r2SCAN run on In3As2Sb in P-3m1 finished: a = 4.064 Å, cell length c = 10.38 Å, crystal density = 6.889 g/cm3, ⟨dNN⟩ = 2.860 Å, shortest Sb nearest-neighbour distance = 3.082 Å, distance from Sb to its farthest first-shell neighbor = 3.082 Å
PBEsol+D3(BJ) run on CaK2Se2 in P-3m1 finished: orientationally averaged effective hole mass (harmonic average) = 2.296 mₑ